F* on a-SiO₂, OH density 4.1 nm⁻², surface coverage 0.69 /nm² by rev-vdW-DF2//r2SCAN+rVV10 (remark: the same calculation in r2SCAN+rVV10 missed its lab check; one small patch, and a learned potential made the glass; the surface is metastable, as it has a lower form; a bond of the surface opens) → adsorption energy (negative if bound) -2.09 eV, binding energy relative to ½ F₂ (negative = more stable than ½ F₂) -0.91 eV